Calculated properties

triclinic copper tungstate, (001)-plane biaxial strain: -1.2% by PBEsol => density of states within about 0.4 eV of the Fermi level 0.388 states/eV per atom, energy relative to the unstrained cell 2.528 meV/atom, mean in-plane stress, positive in tension -2.837 GPa
YScAlIn₃Te₆ in #5, ordered C2 structure with 40% unlike-atom pairs by r2SCAN => density of states within about 0.4 eV of the Fermi level 0.191 states/eV per atom
Ta₂Sn₃Se₁₀ in #164 by LDA => density of states within about 0.4 eV of the Fermi level 0.300 states/eV per atom
Sc₄Mn₄PbSi₃ in #107, moments aligned ferromagnetically by PBEsol => density of states within about 0.4 eV of the Fermi level 0.778 states/eV per atom, spin polarisation near the Fermi level -14.49 %, largest spin moment on one atom 2.095 μB
Y₇LuC₃N in #160 by LDA => density of states within about 0.4 eV of the Fermi level 0.821 states/eV per atom
TaW3Se8 in P-6m2 by LDA => density of states within about 0.4 eV of the Fermi level 0.209 states/eV per atom
W₂VMoS₈ in #44 by r2SCAN => density of states within about 0.4 eV of the Fermi level 0.281 states/eV per atom
MnFePtNi9 in P4mm, -1.2% biaxial strain in the (001) plane by PBEsol => density of states within about 0.4 eV of the Fermi level 1.197 states/eV per atom, spin polarisation near the Fermi level -28.17 %, largest spin moment on one atom 3.163 μB, energy relative to the unstrained cell 2.875 meV/atom, mean in-plane stress, positive in tension -3.515 GPa
Hf₄CN₂ in #1, ordered P1 structure with 25% unlike-atom pairs by r2SCAN => density of states within about 0.4 eV of the Fermi level 0.278 states/eV per atom, energy relative to the C2/m order -23.20 meV/atom
Au₈Zn₂Al in #12, (100)-plane biaxial strain: -1% by HISS => density of states within about 0.4 eV of the Fermi level 0.219 states/eV per atom
TiAlN₂ in #51 by r2SCAN => density of states within about 0.4 eV of the Fermi level 0.409 states/eV per atom
Sr4Ir4Ga2SiGe in I4mm by HSE06 => density of states within about 0.4 eV of the Fermi level 0.409 states/eV per atom
CuPtCo₂O₄ in #13, 6 GPa by PBEsol (remark: doubtful: two programs disagree under PBEsol) => density of states within about 0.4 eV of the Fermi level 0.523 states/eV per atom
TaCo5 in Cmmm, spins alternating (100) planes by r2SCAN => density of states within about 0.4 eV of the Fermi level 1.204 states/eV per atom, largest spin moment on one atom 1.191 μB
LaCuSb in #194 by HSE06 => density of states within about 0.4 eV of the Fermi level 0.119 states/eV per atom
Fe₃Pt₁₂Al in #123, (001)-plane biaxial strain: +1.5% by HISS => density of states within about 0.4 eV of the Fermi level 0.300 states/eV per atom, spin polarisation near the Fermi level -16.54 %, largest spin moment on one atom 4.005 μB